[r2SCAN] amorphous silicon boron zinc oxide (B/(Si+B+Zn) = 0.33, Zn/(Si+B+Zn) = 0.09) (remark: a learned potential made the glass): dielectric constant κ (static) = 4.197
[r2SCAN] amorphous Ta57Hf23Nb20 oxide (remark: a learned potential made the glass): dielectric constant κ (static) = 21.196
[r2SCAN] amorphous Hf88Zr12 oxide (remark: a learned potential made the glass): dielectric constant κ (static) = 20.335
[r2SCAN] amorphous silicon aluminum boron oxide (Si0.76Al0.16B0.08O1.88) (remark: a learned potential made the glass): dielectric constant κ (static) = 4.190
[r2SCAN] amorphous SiBZrON (25 at.% Si, 6.8 at.% B, 3.9 at.% Zr, 56.5 at.% O and 7.7 at.% N) (remark: a learned potential made the glass): dielectric constant κ (static) = 4.997
[r2SCAN] amorphous Hf-doped TiO2 (15 cation % Hf) (remark: a learned potential made the glass): dielectric constant κ (static) = 29.157
[r2SCAN] amorphous HfSiON (18.1 at.% Hf, 17.4 at.% Si, 51.6 at.% O and 12.9 at.% N) (remark: a learned potential made the glass): dielectric constant κ (static) = 11.813
[r2SCAN] amorphous Si81Y19 oxynitride with 77% N (remark: a learned potential made the glass): dielectric constant κ (static) = 11.346
[r2SCAN] amorphous Si0.802N0.198:H (19 at.% H, ρ = 2.004 g/cm³) (remark: a learned potential made the glass): dielectric constant κ (static) = 10.366
[r2SCAN] amorphous hafnium silicon niobium oxide (Si/(Hf+Si+Nb) = 0.25, Nb/(Hf+Si+Nb) = 0.17) (remark: a learned potential made the glass): dielectric constant κ (static) = 14.090
[r2SCAN] amorphous AlSiON (20.6 at.% Al, 16.8 at.% Si, 58.9 at.% O and 3.8 at.% N) (remark: a learned potential made the glass): dielectric constant κ (static) = 6.072
[r2SCAN] amorphous lanthanum tantalum silicon hafnium oxide (Ta/(La+Ta+Si+Hf) = 0.25, Si/(La+Ta+Si+Hf) = 0.21, Hf/(La+Ta+Si+Hf) = 0.1) (remark: a learned potential made the glass): dielectric constant κ (static) = 18.117
[r2SCAN] amorphous Ge-Te-S (30 at.% Te and 28 at.% S, balance Ge) (remark: a learned potential made the glass): dielectric constant κ (static) = 19.826
[r2SCAN] amorphous tin gallium zinc oxide (Ga/(Sn+Ga+Zn) = 0.35, Zn/(Sn+Ga+Zn) = 0.23) (remark: a learned potential made the glass): dielectric constant κ (static) = 13.381
[r2SCAN] amorphous zinc gallium oxide (Ga/(Zn+Ga) = 0.44) (remark: a learned potential made the glass): dielectric constant κ (static) = 12.373
[r2SCAN] amorphous HfSiYON (29.9 at.% Hf, 4.5 at.% Si, 3 at.% Y, 41.3 at.% O and 21.3 at.% N) (remark: a learned potential made the glass): dielectric constant κ (static) = 21.242